{"formula": "NbMo", "sg": "Fd-3m, no. 227", "case": "(110)-oriented surface, 9.0 Å film", "xc": "HISS", "computed E_gap [eV]": 0.00}
{"formula": "tetragonal Pt3Al", "sg": "P4/mbm, no. 127", "case": "Ru incorporated on the Pt sublattice (Ru_Pt) (site 1 of 3), 1 in 24", "xc": "r2SCAN meta-GGA", "unit cell dimension a [Å]": 5.460, "lattice constant c [Å]": 7.889, "doped-site bond distance d_avg, averaged over the 12 nearest neighbours [Å]": 2.745, "change in cell volume per atom [%]": -0.322}
{"formula": "YTaN2", "sg": "R-3m, no. 166", "case": "(10-10)-oriented surface, 4.6 Å film", "xc": "r2SCAN meta-GGA", "average nearest-neighbor distance [Å]": 2.053, "film thickness measured between the outermost atomic centers [Å]": 3.684, "separation of the closest pair of atoms [Å]": 1.853}
{"formula": "alpha-sodium antimony disulfide", "case": "(001)-oriented surface, 14.2 Å film", "xc": "HSEsol", "electron affinity χ [eV]": 3.81}
{"formula": "Ba3Ca", "sg": "P4/mmm, no. 123", "xc": "r2SCAN meta-GGA", "remark": "doubtful", "⟨vF⟩ [10⁵ m/s]": 1.968}
{"formula": "Hf7C2N5", "sg": "I4/mmm, no. 139", "case": "Mo incorporated on the Hf sublattice (Mo_Hf) (site 3 of 4), 14.3% Mo", "xc": "HSE06 hybrid DFT", "average DOS within approximately ±0.4 eV of the Fermi level [states/eV per atom]": 0.254}
{"formula": "Pt2Se3S", "sg": "P-3m1", "xc": "HSE06+D3(BJ)", "remark": "doubtful: it includes the strain energy of another functional's geometry", "ΔE_mix vs. P-3m1 PtS2 and P-3m1 PtSe2 [meV atom⁻¹]": 7.533}
{"formula": "Ag2CuInS4", "sg": "I-4", "case": "neutral Ag vacancy (site 2 of 2), 32-atom cell", "xc": "r2SCAN meta-GGA", "average DOS within approximately ±0.4 eV of the Fermi level [states/eV per atom]": 0.692}
{"formula": "MgZnS2", "sg": "Cm", "xc": "SevenNet-0 (machine-learned potential)", "modulus of rigidity (Hill average) [GPa]": 25.25, "VRH Young's modulus [GPa]": 66.71, "VRH Poisson's ratio": 0.321, "longitudinal wave speed cL in a polycrystal [km s⁻¹]": 5.699, "polycrystalline transverse sound velocity [km s⁻¹]": 2.926, "Debye temperature (elastic) [K]": 350.1}
{"formula": "AlIn5Ga2Te2Se6", "sg": "Pm, no. 6", "xc": "r²SCAN+D3(BJ)", "effective mass of electrons [mₑ]": 0.11}
{"formula": "NaBTiO4", "sg": "I-4", "xc": "GGA-PBEsol", "bulk elastic modulus [GPa]": 60}
{"formula": "FeAl3Si2", "sg": "Pbcn", "xc": "HSE06 hybrid DFT", "remark": "doubtful: it includes the strain energy of another functional's geometry", "E_form [eV per atom]": -0.05}